Computed values

r²SCAN run on Na2Li2ZrSe4 [C2/m] finished: enthalpy of formation = -1.45 eV atom⁻¹
r²SCAN run on Fe3Ir2Pt [P4/mmm] finished: enthalpy of formation = -0.26 eV atom⁻¹
r²SCAN+rVV10 run on orthorhombic Ce2RbSe6 [Immm, no. 71] finished: enthalpy of formation = -1.58 eV atom⁻¹
r²SCAN run on orthorhombic La7Ru2Sn2 [Imm2, no. 44] finished: enthalpy of formation = -0.50 eV atom⁻¹
r²SCAN+rVV10 run on rhombohedral Cs3Pu3S8Sb [R-3m, no. 166] finished: enthalpy of formation = -1.64 eV atom⁻¹
r²SCAN run on tetragonal CuNbPt2 [P4/mmm, no. 123] finished: enthalpy of formation = -0.51 eV atom⁻¹
r²SCAN run on monoclinic CoLiS4 [P21/c, no. 14] finished: enthalpy of formation = -0.63 eV atom⁻¹
r²SCAN+rVV10 run on C12H15NO5S [P21] finished: enthalpy of formation = -0.35 eV atom⁻¹